First-principles data

Compound, Space group, Functional, B/G, Longitudinal acoustic velocity [km s⁻¹], Shear sound velocity [km s⁻¹], Mean acoustic wave velocity [km s⁻¹], Debye temperature TD [K], Theoretical minimum κL [W/m-K]
BaAu2F12, P1, r²SCAN+rVV10, 2.70, 2.33, 1.16, 1.30, 157, 0.43